Computed values

- Sc2Bi2SeTe5, two-dimensional (2D) nanosheet: HSE03 theoretical E_g (direct) 1.499 eV
- Ge2HfN4 [No. 9], (100)-plane biaxial strain: +1.5%, cell clamped out of plane: DFT (PBEsol) theoretical E_g (direct) 1.472 eV